At the vdW-DF-cx level, an arsenic dopant on a germanium site (AsGe) (site 5 of 5) in SiGe in Cm (1/15 substitution) shows a calculated maximum bandgap in the neighbourhood of the Fermi energy of 0.308 eV and a calculated HOMO-LUMO gap of 0.000 eV. In experiments on Si0.5Ge0.5 (alloy, amorphous), the optical gap is 1.45 eV (film, hydrogenated a-Si,Ge:H, about 50 at.% Ge, glow discharge, Tauc plot).